DFT results

crystal & symmetry & system & method & result \\
\hline
AgGaSeTe & Cc, No. 9 & at 3 GPa & HSE06 & mean atomic volume 26.4 Å^3/atom \\
ordered PbSe$_{1.5}$S$_{0.5}$ & Pm, No. 6 & - & HSE06 & maximum zone-centre vibrational frequency of the computational cell 385.8 cm⁻¹ \\